First-principles data

* e + Ir(CO)$_2$ → CO + Ir(CO)+ + 2e (dissociative ionization, gas phase): B2GP-PLYP-D3(BJ)//ωB97X-D3(BJ) (remark: not checked against measurements) thermochemical reaction threshold ΔE(0 K) 10.85 eV
* amorphous ternary oxide containing indium and gallium in a mole ratio of 1 to 2, In atom (bonded to 5 O; 3.34 Å from the defect) at interstitial H (charge -1; as H on metal; nearest metals In at 1.8 Å, Ga at 1.9 Å, Ga at 3.2 Å, In at 3.3 Å and Ga at 3.7 Å): HSE06 on r2SCAN geometries (remark: such values missed their lab check, which had only other elements; a learned potential made the glass; usually not the lowest form at this charge) ¹¹⁵In C_Q 147 MHz
* reactant complex of the gas-phase reaction Si(CH3)3(NHSi(CH3)3) + Si(OH)(OSiH3)3 → Si(CH3)3(OSi(OSiH3)3) + Si(CH3)3(NH2), singlet; second reactant: a molecular model of a lone silanol; surface modeled: silica: ωB97X-D3(BJ) separation of the hydrogen and nitrogen atoms between which the reaction forms a bond 1.84 Å, H-N MBO (bond formed on reaction) 0.14
* near-interface V_N, Si$_3$N$_4$ on the polar faces of GaN, 6.0 Å into the GaN from interface 2, the N face, (000-1), of GaN against Si3N4, total charge +1, reaction: the N vacancy + H2 → 2 H on its cations: r2SCAN meta-GGA (remark: one path at one site in one model; the H2 is bound to the site; a doubtful saddle; no saddle lies above both ends; not checked against measurements) activation energy of the forward reaction 0.00 eV, reverse activation energy 1.86 eV
* H at an interstitial site in amorphous In-Ga-Zn oxide (In:Ga:Zn = 4:1:1 at. ratio), +1 charge, hydroxyl H on an O linked to In at 2.16, 2.23, 2.51 Å, next O at 1.83 Å from H: r2SCAN meta-GGA (remark: a learned potential made the glass; this method's wavenumbers just missed their lab check) O-H stretching frequency in the harmonic approximation 3287 cm⁻¹, d_O-H 0.988 Å, Q$_B$(H) 0.62 e
* cubic Ag (Fm$\bar{3}$m), isolated [100] wire in vacuum, 0.87 nm in diameter,, longitudinal transport at 300 K, 14 atoms per period: RPBE on rescaled r2SCAN geometries (remark: not checked against measurements) conductance in the ballistic limit 6.92 G₀, ballistic conductance per unit cross-sectional area 0.864 ×10¹⁵ S/m², (G$_{bal}$/A)/(G$_{bal}$/A)_bulk 1.05, conductivity normalised by its bulk value at the same constant τ 0.777
* Ge–H oxidation in Ge(SiH$_3$)$_3$–H (SiGe model cluster) by HO$_2$⁻(aq), one-step oxidation pathway at c$_{etchant}$ = 1 M, model with 3 additional explicit H₂O: ωB97M-V/SMD//B3LYP-D4 (remark: this method missed its lab check; the change with temperature is unreliable; probably too high, as this functional overestimates saddles with a long O-O bond; ωB97M-V's barriers for Ge and SiGe are far above those from measured etch rates) largest free energy barrier at 80 °C measured from the reactants or any preceding minimum 135.0 kJ/mol, log10 of the pseudo-first-order Eyring rate constant per bond in s⁻¹ at 80 °C and 1 mol/L etchant -7.1
* aqueous Si-N scission with HF as the etching species (Si(CH$_3$)$_2$(NH$_2$)-NHSiH$_3$ cluster for SiCN), microsolvated by 3 extra waters, 1 mol/L etchant, associative route: ωB97M-V/C-PCM//B3LYP-D4 (remark: this method missed its lab check; in ωB97M-V/SMD it lies below a neighboring minimum, so is no barrier from that side) ΔG of TS2 vs. separated reactants (H transfer, 25 °C) 34.8 kJ/mol
* ZrO$_2$ in the tetragonal P42/nmc structure with Al replacing 6.25% of the cations, charge-balanced by vacancies on 1.56% of the O sites, -3% biaxial strain relative to the polar phase's (111) plane, lowest-energy orientation for this phase, one Zr$_{30}$Al$_2$O$_{63}$ SQS cell: GGA-PBEsol (remark: not checked against measurements) shortest lattice parameter of the pseudocubic cell 5.045 Å, middle pseudocubic lattice parameter 5.054 Å, longest edge of the pseudocubic cell 5.215 Å
* bare Ru(0001) surface, reaction W(CO)6 → W(CO)5* + CO* (dissociative adsorption), cell cross-section 1.01 nm² parallel to the surface: rev-vdW-DF2//r2SCAN+rVV10 (remark: r2SCAN+rVV10 missed its lab check on barriers; a lower path may exist) forward barrier from an intermediate state 0.28 eV, E$_{TS}$ relative to separated reactants -3.17 eV, reverse barrier height with respect to an intermediate 0.53 eV
* tetragonal Os$_2$Al$_3$ (I4/mmm), Os$_{\mathrm{i}}$ defect: RPBE + transition-state theory with r2SCAN vibrations (remark: the same calculation in r2SCAN missed its lab check on diffusion in compounds; its lowest form is Os on Al's site plus Al interstitial; a lower path may exist; uses lower magnetic states in which it wasn't relaxed) log10 of the defect diffusivity in the basal plane in cm²/s at 300 °C -5.9
* Si, nearest-neighbor Ga$_{\mathrm{Si}}$–Zn$_{\mathrm{Si}}$ pair, lowest-energy structure taken separately for each charge: DD-r2SCAN (0/-) charge transition level above the VBM 0.23 eV, pressure coefficient of the (0/-1) transition level relative to the valence band maximum -2 meV/GPa, pressure coefficient of the (0/-1) transition level relative to the conduction band, as depth below the CBM -15 meV/GPa
* zinc-blende Si$_{0.5}$Ge$_{0.5}$, nearest-neighbor V$_{\mathrm{Ge}}$–F$_{\mathrm{i}}$ pair, an ordered alloy, charge -1, spin 1, about Cs symmetry, nucleus: Si with 4 Ge at 2.40 to 2.41 Å, 2.41 Å from the atom with the most spin, mean of 2 alike: PBEsol on HSE06 geometries (remark: the isotropic part lacks core polarization) ²⁹Si Fermi contact term -7.89 MHz, ²⁹Si anisotropic hyperfine parameter b (with A∥ = a + 2b) -2.46 MHz
* amorphous ternary oxide containing indium and zinc in a mole ratio of 1 to 1, mean spectrum of 32 random O atoms, defect-free, 1 eV broadening, energy axis calibrated against the measured ZnO peak: r2SCAN with half a core hole (remark: such values missed their lab check; a learned potential made the glass) oxygen K-edge photoabsorption onset (defined by σ reaching 0.25 Mb) 531.34 eV, normalized first moment of the O K-edge XAS spectrum over 528–548 eV 538.44 eV, energy of the 1st of 2 peaks in the oxygen K-edge X-ray absorption spectrum 533.8 eV, E$_{peak}$ (O K-edge XAS, 2nd of 2 peaks) 537.9 eV
* ferroelectric LiTaO3 (R3c), interstitial W: DD-RSH-CAM (remark: the guest may have taken a host atom's site) distance between W and its nearest neighbor O in the +6 charge state 1.82 Å, distance between W and its nearest neighbor O in the +5 charge state 1.83 Å, distance between W and its nearest neighbor O in the +4 charge state 1.96 Å, distance between W and its nearest neighbor O in the +3 charge state 2.09 Å, distance between W and its nearest neighbor O in the +2 charge state 2.11 Å
* 1,5-cyclooctadiene adsorbed on hydroxylated α-Al2O3(0001), with 15.3 bridging OH per nm², coverage 0.73 per nm², intact: rev-vdW-DF2//r2SCAN+rVV10 (remark: not checked against measurements) adsorption energy E$_{ads}$ (negative = exothermic) -0.67 eV
* tetragonal (P42/nmc) ZrO2 with N on 1.56% of the anion sites and F on 1.56% of the anion sites, Zr$_{32}$O$_{62}$NF cell at its equilibrium lattice parameters: HSE06 hybrid DFT (remark: the same calculation in r2SCAN+rVV10 missed its lab check) ⟨ε^S⟩, static relative permittivity 56.8, minimum principal static dielectric constant (clamped, constant strain) 18.7, intermediate principal static dielectric constant (strain-clamped) 70.6, largest eigenvalue of the static dielectric tensor at fixed strain 81.1
* gas-phase dissociative electron attachment e⁻ + SeHPh → SePh + H⁻: B2GP-PLYP-D3(BJ)//ωB97X-D3(BJ) (remark: not checked against measurements) thermochemical reaction threshold ΔE(0 K) 2.49 eV
* gas-phase reaction cyclo[CH(SiCl3)CHCHCHCH] → Cp + SiCl3: a collision-limit estimate on ωB97M-V//PBE0-D3(BJ) with Lindemann falloff (remark: not checked against measurements) log k upper limit (base 10, k in s⁻¹) at 300 °C and 100 Pa N$_2$ -9.2
* AlH$_2$Cl* on Mo(110): rev-vdW-DF2 (remark: some starts fell apart, so it may be short-lived) ΔZPVE on adsorption 0.04 eV, net atoms-in-molecules (AIM) charge of the adsorbate -0.28 e, ΔΦ (after minus before adsorption) at one adsorbate per 1.12 nm² 0.46 eV, highest harmonic vibrational frequency of the adsorbate 1486 cm⁻¹
* amorphous InGaZnO_x (In/Ga/Zn molar ratio 3/1/2), O atom (neighbours Zn at 1.96 Å (which has 4 O), Zn at 2.06 Å (4 O), In at 2.11 Å (6 O), In at 2.13 Å (5 O)), quenched, defect-free, sample ID 4, 1 eV broadening applied, energy calibrant: measured ZnO peak: r2SCAN with a full core hole (remark: not checked against measurements; a learned potential made the glass) peak absorption cross section at the oxygen K edge (1st peak out of 3) 1.21 Mb, σ$_{peak}$ (O K-edge, 2nd of 3 peaks) 0.67 Mb, peak absorption cross section σ$_{peak}$ at the oxygen K edge (3rd peak out of 3) 0.48 Mb
* cyclo-CH(CH$_2$CH$_3$)CH$_2$CH$_2$CH$_2$CH$_2$ adsorbed on Ni(111): rev-vdW-DF2 (remark: this method missed its lab check on binding energies) harmonic Gibbs free energy of adsorption at 10 Pa and 200 °C 0.47 eV, harmonic Gibbs free energy of adsorption at 10 Pa and 300 °C 0.73 eV, harmonic Gibbs free energy of adsorption at 10 Pa and 400 °C 0.98 eV
* shorted PbTiO$_3$ FeCAP (P4mm phase, (001) orientation) with SrO-terminated SrRuO$_3$(001) on both sides, 17-cation-layer film, TiO$_2$ termination, biaxial epitaxial strain of -2%, SrRuO$_3$ (cubic perovskite) strained to the film lattice, abrupt monodomain model, polarization pointing from the first layer to the last: r2SCAN+rVV10 (remark: not checked against measurements) local cation–anion polar displacement normal to the interface at cation plane 13 0.30 Å, local cation–anion polar displacement normal to the interface at cation plane 14 0.34 Å, local cation–anion polar displacement normal to the interface at cation plane 15 0.29 Å, local cation–anion polar displacement normal to the interface at cation plane 16 0.32 Å, local cation–anion polar displacement normal to the interface at cation plane 17 0.24 Å
* amorphous ternary oxide containing indium and gallium in a mole ratio of 2 to 1, Ga atom (neighbours O at 1.83, 1.85, 1.88 and 1.88 Å; nearest metal Ga at 2.87 Å; 2.8 Å from the defect) at interstitial H (charge +1; as a hydroxyl; nearest metals Ga at 2.4 Å, In at 2.7 Å, Ga at 2.8 Å, Ga at 3.0 Å and In at 3.2 Å): LAK ΔSCF on r2SCAN geometries (remark: not checked against measurements; a learned potential made the glass; without the cell's charged background, about 0.2 eV higher per unit of positive charge) Ga 2p XPS binding energy shift vs. the mean over Ga atoms in the defect-free film 0.11 eV